First-principles data

Q: What does rev-vdW-DF2 give for atomic O adsorbed on Si-terminated tetragonal MoSi2(112) precovered with 14.5 O per nm² (1.24 nm² surface supercell) (remark: the surface itself rearranges; the layer has a lower arrangement that the search missed; may include a further rebuilding of the surface)?
A: The shortest bond from adsorbate O to surface Si is 1.66 Å and the shortest bond from adsorbate O to surface Mo is 2.27 Å.

Task: estimate the PW6B95-D3(BJ)//ωB97X-D3(BJ) result for the gas-phase ligand exchange ZrCl4 + Al(C2H5)3 → Zr(C2H5)Cl3 + Al(C2H5)2Cl (remark: not checked against measurements).
Answer: reaction enthalpy at 298 K 4.8 kJ/mol

Task: estimate the ωB97M-V//r2SCAN+rVV10 result for NH2 adsorbed on a free monolayer of h-BN (coverage 0.74 per nm², intact) (remark: not checked against measurements).
Answer: adsorption energy (negative if bound) -0.15 eV

Task: estimate the r2SCAN+rVV10 result for the reaction Hf(OtBu)4 → C16H35HfO4* + H* (by C-H scission; Hf(OtBu)4 = tetrakis(tert-butoxo)hafnium) at a full inhibitor layer of (dimethylamino)trimethylsilane (bound by SiMe3(NMe2) → SiC5H14N* + ½ H2; 2.0 per nm²), less one molecule per cell, on clean (110) surface of tungsten (1.48 nm² surface unit cell).
Answer: Bader charge of the reacting W atom at the transition state 0.26 e, Bader charge of the reacting C atom at the transition state -0.24 e and Bader charge of the reacting H atom at the transition state -0.16 e

Task: estimate the PBE0-D3(BJ)//ωB97X-D3(BJ) result for the gas-phase ion-pair formation e⁻ + n-C5H12 → CH3CH2CHCH2CH3⁺ + H⁻ + e⁻ (parent molecule: pentane) (remark: not checked against measurements).
Answer: thermochemical threshold energy at 0 K 10.51 eV

Q: What does r2SCAN + Boltzmann transport with a constant mean free path give for KAg2 in P63/mmc, #194 (r2SCAN-optimized geometry) (remark: this method missed its lab check)?
A: The apparent carrier density from the size of the mean Hall coefficient at 295 K is 2.95 ×10²² cm⁻³ and the Hall mobility at 295 K per nm of mean free path is 1.04 cm²/(V s).

Task: estimate the ωB97M-V//ωB97X-D3(BJ) result for W(PH3)⁺(g) → W(g) + PH3⁺(g) (remark: not checked against measurements; includes a large, rough spin-orbit shift; a ground state's spin is unsure).
Answer: dissociation energy at 0 K 4.58 eV

Task: estimate the r2SCAN with spin–orbit coupling + Boltzmann transport with a constant mean free path result for IrGe4 in P3121 (r2SCAN structure) (remark: not checked against measurements).
Answer: transverse orbital magnetoresistance Δρ/ρ (averaged over three axes, with field times mean free path at 100 T nm) 2.4 %, transverse orbital magnetoresistance Δρ/ρ (averaged over three axes, with field times mean free path at 1000 T nm) 96 %, longitudinal orbital magnetoresistance Δρ/ρ (averaged over three axes, with field times mean free path at 100 T nm) 1.3 % and longitudinal orbital magnetoresistance Δρ/ρ (averaged over three axes, with field times mean free path at 1000 T nm) 40 %

Q: What does HSE06 on r2SCAN+rVV10 geometries give for a substrate-free HfO2 film 6 cation layers thick, cut parallel to the (001) plane of the tetragonal P42/nmc crystal (indexing cell: 3.6 × 3.6 × 5.2 Å, in-plane lattice: relaxed, reference area: as cut, surfaces: bare) (remark: not checked against measurements; the film left that phase as it relaxed, and what it became depends on the search; the k-mesh can miss a band edge)?
A: The ionisation energy (mean of both faces) is 9.26 eV, the electron affinity (mean of both faces) is 3.41 eV and the computed band gap (counting any surface states) is 5.85 eV.

Q: What does r2SCAN+rVV10 give for a gain peak (mostly the antisymmetric stretch of H bonded to two Si) in the infrared difference spectrum (after less before, reacting groups only, field normal to the surface, 20 cm-1 line width) of the step H* + H* → H2(g) (with both atoms from the first of two neighbouring top atoms that aren't dimerised (SiH-H and SiH-H); each site atom also has an outer H) on H-covered Si(001)-2×1 (2.4 nm² cell) (remark: not checked against measurements; this method's intensities are noisy on Si and Ge, and weak ones by twofold or more; the product may have lower forms)?
A: The infrared intensity gained (per cell, as that of one line of the same height) is 5.4 km/mol.

Task: estimate the r2SCAN molecular dynamics result for a PKA on the O sublattice of SiO2 (low-quartz structure, supercell of 180 atoms at 0 K, struck atom bound to 2 Si and launched along [-0.37 -0.63 1 -0.83], 23° from the vector to one of them, Si at forward distance 1.5 Å and lateral offset 0.6 Å) (remark: not checked against measurements).
Answer: energy stored in the relaxed damage (after a recoil of 35.7 eV) 4.89 eV and energy stored in the relaxed damage (after a recoil of 42.8 eV) 8.35 eV

Q: What does RPBE + dilute-defect thermodynamics give for interstitial Pd in PdSi in Pnma (in an open site, not as a dumbbell, lowest such form found) (remark: not checked against measurements)?
A: The effective (Arrhenius) formation energy at 300 °C (stoichiometric crystal) is 1.90 eV, the effective (Arrhenius) formation energy at 300 °C (0.2 at.% excess Pd) is 1.16 eV and the effective (Arrhenius) formation energy at 300 °C (0.2 at.% excess Si) is 2.54 eV.

Task: estimate the r2SCAN with a full core hole result for an O atom (neighbours Ga at 1.84 Å (which has 4 O), Zn at 2.00 Å (4 O), In at 2.11 Å (5 O)) in amorphous InGaZnO4 (cooled at 270 K/ps) (defect-free, quenched sample 1, 1 eV broadening, energy scale calibrated to ZnO's measured peak) (remark: not checked against measurements; a learned potential made the glass).
Answer: peak cross-section of the O K-edge absorption (1st of 3 peaks) 0.95 Mb, peak cross-section of the O K-edge absorption (2nd of 3 peaks) 0.86 Mb and peak cross-section of the O K-edge absorption (3rd of 3 peaks) 0.49 Mb

Task: estimate the HSE06 ΔSCF on r2SCAN geometries result for the O_{i}–V_{Ge} complex in zincblende SiGe in F-43m, #216 (an ordered alloy, charge 0, atom: O with 2 Si at 1.69 Å, part of the defect) (remark: such values missed their lab check; one k-point can split like atoms by about 0.3 eV).
Answer: core-level O 1s binding-energy shift (relative to interstitial O at charge 0) 0.92 eV

Task: estimate the DFT (LDA) result for tetragonal (P42/nmc) ZrO2 with Gd on 6.25% of the cation sites and compensating vacancies on 1.56% of the O sites (stress-free, one quasi-random Zr30Gd2O63 cell) (remark: not checked against measurements).
Answer: mean optical permittivity 5.53

Task: estimate the PBE0-D3(BJ)//ωB97X-D3(BJ) result for the gas-phase dissociative ionization e⁻ + SiF2(OSiMe3) → SiF(OSiMe3) + F⁺ + 2 e⁻ (remark: not checked against measurements).
Answer: thermochemical threshold energy at 0 K 22.02 eV

Task: estimate the scalar-relativistic ωB97M-V result for an isolated Co⁰–Pd⁰ atom pair (lowest electronic state found, classical scattering, repulsive part of the potential, vs. center-of-mass energy) (remark: not checked against measurements).
Answer: momentum-transfer cross section (at 100 eV) 3.92 Å², momentum-transfer cross section (at 300 eV) 2.47 Å², momentum-transfer cross section (at 1000 eV) 1.39 Å² and momentum-transfer cross section (at 3000 eV) 0.757 Å²

Q: What does r2SCAN+rVV10 give for a regular Ge-Ge bond near the interface of GeO2 on Ge(001) (1.1 Å into the Ge from interface 1, total charge 0, reaction: among the atoms of Ge-Ge + NH3, a step that breaks Ge-Ge, Ge-Ge, Ge-N and N-H and forms Ge-H, Ge-N and Ge-H) (remark: one path at one site in one model; a more direct path may be much lower; not checked against measurements)?
A: The forward barrier is 3.11 eV and the reverse barrier is 0.52 eV.

Task: estimate the optB88-vdW//rev-vdW-DF2 result for adsorbed CH3CO on Mo(110) (remark: the same calculation in rev-vdW-DF2 missed its lab check).
Answer: formation energy (against CH4(g), H2O(g) and H2(g)) 0.51 eV

Q: What does r2SCAN+rVV10//rev-vdW-DF2 give for CHCHCCH2O* + O* -> CCHCCH2O* + OH* on Ru (10-11) (remark: not checked against measurements)?
A: The reaction energy (each species adsorbed separately) is 0.37 eV.

Task: estimate the r2SCAN ΔSCF on r2SCAN+rVV10 geometries result for an S atom (bonded to O of the surface; accepting 2 H bonds from O) of adsorbed atomic S on hydroxylated (0001) surface of α-Al2O3 with a bridging OH density of 15.3 nm⁻² (coverage 0.73 × 10¹⁴ cm⁻²) (remark: not checked against measurements; less sure, as electrons probably drifted into a level that the hole pulls down).
Answer: core-level S 2p3/2 binding-energy shift (relative to S bonded to 2 H in gaseous H2S) -3.98 eV and final-state (screening) part of the S 2p3/2 shift (relative to S bonded to 2 H in gaseous H2S) -2.23 eV

Q: What does r2SCAN ΔSCF on r2SCAN+rVV10 geometries give for a Cl atom (in ClH3NSi; bonded to Si) of the adsorbed product of the step N-SiHCl2* + NH3 → N-SiHCl(NH2)* + HCl (earlier: SiHCl3 binds at N-H and loses Cl as HCl) on β-Si3N4(0001) with 6.0 NH2 and 6.0 NH per nm² (coverage 0.67 per nm²) (remark: not checked against measurements; the product may have lower forms)?
A: The core-level Cl 2p3/2 binding-energy shift (relative to Cl bonded to Si in gaseous SiHCl3) is -2.57 eV, the initial-state part of the Cl 2p3/2 shift (relative to Cl bonded to Si in gaseous SiHCl3) is -1.56 eV and the final-state (screening) part of the Cl 2p3/2 shift (relative to Cl bonded to Si in gaseous SiHCl3) is -1.01 eV.

Q: What does ωB97M-V//ωB97X-D3(BJ) give for the breakup of the free negative ion MgH2⁻ into MgH and H⁻ fragments (remark: not checked against measurements; the ion is at best metastable)?
A: The dissociation energy at 0 K is 2.27 eV.

Q: What does r2SCAN+rVV10 give for (In, Mo) co-doped anatase TiO2 (2 In_Ti + 1 Mo_Ti in 8 f.u.) (most stable configuration found, fully relaxed cell) (remark: this method missed its lab check; these methods wrongly put other TiO2 phases below rutile)?
A: The energy relative to the rutile phase is 72.5 meV per formula unit.

Q: What does ωB97M-V//ωB97X-D3(BJ) give for cleavage of the Ti(NH2)2–Cl bond in gas-phase TiCl(NH2)2 (remark: not checked against measurements)?
A: The bond dissociation energy at 0 K is 5.03 eV.

Task: estimate the r2SCAN+rVV10 result for free-standing pristine monolayer 1H-WS2.
Answer: highest filled level relative to the vacuum -5.95 eV and lowest empty level relative to the vacuum -3.98 eV

Task: estimate the DFT-r2SCAN result for a Zn atom (bonded to 4 O at 1.91 to 1.99 Å) in a-In–Ga–Zn–O with cation ratio In:Ga:Zn = 5:1:3 (sample 1, generated by quenching, no defect introduced) (remark: such values missed their lab check; a learned potential made the glass).
Answer: quadrupole coupling C_Q of ⁶⁷Zn -14.2 MHz and field-gradient asymmetry η 0.55

Q: What does RPBE//rev-vdW-DF2 give for the (110) facet of NiAl, Al/Ni-terminated, with adsorbed PF3 (0.94 nm² surface supercell) (remark: not checked against measurements; the surface itself rearranges; a forced packing, past saturation)?
A: The mean adsorption energy per adsorbate (negative if bound) (6.4 per nm²) is 0.43 eV.

Q: What does ωB97M-V//ωB97X-D3(BJ) give for the gas-phase ligand-exchange reaction SiH3N(CH3)2 + AlI3 → SiH2IN(CH3)2 + AlHI2 (remark: not checked against measurements; the saddle lies below the separated products)?
A: The activation enthalpy at 298 K (from separated reactants, singlet path) is 25.7 kJ/mol.

Q: What does HSE06 at r2SCAN's lattice give for the H_{i}–Ta_{Hf} complex in HfZrO4 in Pc, #7 (polar orthorhombic phase, Hf and Zr in alternate (001) planes, charge -2, C1 symmetry, local vibrational mode: the 2nd highest of 3)?
A: The harmonic wavenumber is 1348 cm-1.

Q: What does r2SCAN+rVV10 give for an SnS-type monolayer of GeS (at -1% biaxial strain, in a form with the cell's two metals shifted opposite ways, on the polar form's lattice) (remark: not checked against measurements; the gap closes away from the polar form, so it's sensitive to the k-mesh)?
A: The energy relative to the polar form is 253.24 meV per 4-atom cell.

Q: What does DFT-r2SCAN give for B bound to a monovacancy in Rh in Fm-3m, #225 (equilibrium vacancies, 1 bar B2H6 + 1 bar H2, compound formation excluded) (remark: not checked against measurements; beyond the dilute limit, so only a formal value)?
A: The log10 of the solubility in B atoms per host atom (400 °C) is -0.6 and the log10 of the solubility in B atoms per host atom (800 °C) is 2.1.